[MACE-MPA-0 (machine-learned potential)] AlBi₂O₆Sc in P4/mmm: mean atomic volume = 12.3 Å^3/atom
[GFN1-xTB (tight binding)] ordered Ga₀.₂₅Al₀.₇₅As in Amm2: lowest zone-centre optic mode frequency (negative when imaginary) = 40.39 cm^-1